DFT results

strontium orthovanadate (Sr₃V₂O₈) in C2, no. 5, ε_biax = +1.6% in the (001) plane
functional: LDA
remark: doubtful: the differences between the cells may be largely numerical noise or rounding
mean electron mass: 1.89 electron masses

LuIrAl in P-62m, -3.6% biaxial strain in the (0001) plane
functional: PBEsol
calculated band gap: 0.00 eV

AlNbO4 in Cmcm
functional: sX-LDA
calculated band gap: 5.13 eV

As2SeTe2 in R-3m
functional: r2SCAN+rVV10
elastic constant C13: 18.19 GPa
elastic constant C33: 36.15 GPa
elastic constant C44: 15.76 GPa
Poisson's ratio (Hill average): 0.232

Al₂PtNiCo₃Ti₃ in Cm, no. 8, uniaxial strain ∥ [010]: -1.2%
functional: r²SCAN
longest distance from Pt to its first shell of neighbours: 3.132 Å
mean transverse strain: 0.406 %

Be₂CsI₅ in C2, no. 5
functional: SCAN
remark: doubtful
hole mass (harmonic mean over directions): 0.927 m_e

Ti₂SrEuO₆ in I-42m, no. 121, P = 4 GPa
functional: PBEsol+SOC
density of states within about 0.2 eV of the Fermi level: 0.814 states/eV per atom
largest spin moment on one atom: 6.383 μB
largest orbital moment on one atom, in size: 0.546 μB

LiVOsSn in F-43m
functional: r²SCAN
remark: without LO-TO splitting
top optical phonon: 426 cm⁻¹